Compound, Space group, Method, Result
BaRh4Ge3, P4/mmm, r2SCAN, enthalpy of formation -0.67 eV per atom
LaN2Ni2Sr, No. 31, r2SCAN, density ρ 6.03 g cm⁻³; formation energy ΔE_cp relative to the most competing phases 38 meV per atom; cohesive energy E_c 4.89 eV per atom; electronic density of states at the Fermi level N(E_F) 0.33 per eV per atom